Computed values

formula & space group & system & measured & functional & remark & result \\
\hline
tetragonal cadmium tin oxide CdSn$_{2}$O$_{3}$ & P4mm, No. 99 & - & - & LDA & doubtful: the gap is so narrow that the bands may be inverted & hole mass (harmonic mean over directions) 0.814 m_e \\
rhombohedral Sc-Ag-Tl-Al compound Sc$_{4}$Ag$_{2}$TlAl & R-3m, No. 166 & - & - & PET-OMat-S (machine-learned potential) & - & lowest optical phonon at the zone centre (negative if imaginary) 52.56 cm⁻¹ \\
hexagonal zinc gold antimonide ZnAuSb & P6$_{3}$mc, No. 186 & +3% isotropic strain within the (0001) plane & - & HSE06 & - & computed band gap 0.0 eV \\
cubic chromium triiodide (CrI$_{3}$) & Pm-3m, No. 221 & - & CrI3 (hexagonal): saturation moment per atom 0.775 μB & r²SCAN & - & net moment 0.8 μB per atom \\
rhombohedral PbInAsSe & R3m, No. 160 & - & - & r²SCAN & - & hole mass (harmonic mean over directions) 0.503 m_e \\
trigonal Sr$_{2}$CoZnO$_{2}$Se$_{2}$ & P3m1, No. 156 & - & - & PBE0 & - & net moment 0.4 μB per atom \\
C3H7PO2 & P-1 & at 3 GPa & - & rVV10 & - & volume 9 Å³ per atom \\
tetragonal Fe-Co-Al-Zn compound Fe$_{2}$Co$_{4}$AlZn & P4/nmm, No. 129 & - & - & r²SCAN & - & density of states within about 0.4 eV of the Fermi level 0.607 states/eV per atom; spin polarisation near the Fermi level -41.09 %; largest spin moment on one atom 2.865 μB \\
monoclinic C$_{24}$H$_{28}$N$_{2}$O$_{4}$ & C2/c, No. 15 & at a pressure of 2 GPa & - & optB88-vdW & - & mean electron mass 1.47 electron masses \\
orthorhombic SnClI & Pnma, No. 62 & - & - & vdW-DF2 & - & bulk modulus 12 GPa \\
InAlPAs & Pmm2 & at 3 GPa & - & GLLB-SC & - & hole mass (harmonic mean over directions) 0.258 m_e \\
TiZrN2 & P-6m2 & - & - & r²SCAN & - & density of states within about 0.2 eV of the Fermi level 0.280 states/eV per atom; mean Fermi velocity 4.176 10⁵ m/s \\
tetragonal bismuth dioxide (BiO$_{2}$) & I4$_{1}$/amd, No. 141 & - & - & LDA & - & density of states within about 0.2 eV of the Fermi level 0.265 states/eV per atom \\
trigonal VZr$_{3}$Se$_{5}$Te$_{3}$ & P3m1, No. 156 & - & - & optB88-vdW & - & density of states within about 0.4 eV of the Fermi level 0.426 states/eV per atom; spin polarisation near the Fermi level 44.42 %; largest spin moment on one atom 1.704 μB \\
α-Ta2C & P-3m1 & +3.38% shear strain between [1-100] and [0001] & - & PBEsol & - & refractive index at 589 nm 3.381; refractive index at 193 nm 2.133 \\
orthorhombic tantalum cobalt germanide Ta$_{3}$Co$_{4}$Ge$_{4}$ & Immm, No. 71 & keeping the Zr$_{3}$Co$_{4}$Ge$_{4}$ lattice & - & PBEsol & - & density of states within about 0.4 eV of the Fermi level 0.665 states/eV per atom \\
monoclinic Fe-Pd-Pt-Ni compound FePd$_{2}$PtNi$_{4}$ & P2/m, No. 10 & - & - & r²SCAN & - & volume 13 Å³ per atom \\
orthorhombic Mn-Cu compound MnCu$_{2}$ & Pnma, No. 62 & keeping the MnPt$_{2}$ lattice & - & PBEsol+DMFT & - & largest lasting moment of a d shell in the paramagnet 3.753 μB; largest instantaneous moment of a d shell 3.850 μB \\
orthorhombic Sr$_{2}$TaNO$_{3}$ & Immm, No. 71 & - & - & HSE06 & - & volume 15 Å³ per atom \\
HgZn2Te3 & Imm2 & - & - & SG4 & without LO-TO splitting & top optical phonon 185 cm⁻¹ \\
C2H6Se6 & P21/c & - & - & rVV10 & - & hole mass (harmonic mean over directions) 1.745 m_e \\
monoclinic C$_{5}$FeO$_{5}$ & C2/c, No. 15 & at a pressure of 6 GPa & - & LDA & - & mean electron mass 4.67 electron masses \\
monoclinic BaSeP$_{2}$O$_{8}$ & C2/m, No. 12 & - & - & r²SCAN & - & volume 14 Å³ per atom \\
tetragonal strontium ruthenium manganese oxide Sr$_{2}$RuMnO$_{6}$ & I4/m, No. 87 & - & - & r²SCAN & not the ground state; doubtful: the run may have ended in a false, metastable or unconverged electronic or spin state & density of states within about 0.4 eV of the Fermi level 0.544 states/eV per atom; spin polarisation near the Fermi level 19.88 % \\